Within r²SCAN, for the best-conducting or the mean polarisation, K2Pt2B [I4cm] is found to have a first plasmon energy Ep (best-conducting or mean polarisation) of 1.09 eV.
β-brass (CuZn) [Pm-3m] was studied in r²SCAN+rVV10, for the best-conducting or the mean polarisation, where its first plasmon energy Ep (best-conducting or mean polarisation) equals 2.53 eV.
KAlGe [P4/nmm] was studied in r²SCAN+rVV10, for the best-conducting or the mean polarisation, where its first plasmon energy Ep (best-conducting or mean polarisation) equals 0.66 eV.
Within r²SCAN, for the best-conducting or the mean polarisation, CuAuGa8 [Cmmm] is found to have a first plasmon energy Ep (best-conducting or mean polarisation) of 14.05 eV.
Within r²SCAN, for the best-conducting or the mean polarisation, SrCuSi [P213] (remark: above a zero of ε1 at 0.11 eV that is too damped to count) is found to have a first plasmon energy Ep (best-conducting or mean polarisation) of 12.68 eV.
Y2PdIn [Fm-3m] was studied in r²SCAN, for the best-conducting or the mean polarisation, where its first plasmon energy Ep (best-conducting or mean polarisation) equals 11.91 eV.
Within r²SCAN, for the best-conducting or the mean polarisation, CaYGa2Si2 [P-6m2] (remark: above a zero of ε1 at 0.86 eV that is too damped to count) is found to have a first plasmon energy Ep (best-conducting or mean polarisation) of 14.53 eV.
YNi2Ge2 [I4/mmm] was studied in r²SCAN+rVV10, for the best-conducting or the mean polarisation, where its first plasmon energy Ep (best-conducting or mean polarisation) equals 17.15 eV.